formula & space group & method & gallium electric field gradient (V$_{zz}$) [×10²¹ V/m²] & gallium electric field gradient (EFG) asymmetry parameter & magnitude of e²qQ/h at the Ga site [MHz] & highest ν$_{NQR}$(Ga) [MHz] \\
\hline
La3IrGa & C2/m & r²SCAN & 5.53 & 0.37 & 22.9 & 11.7 \\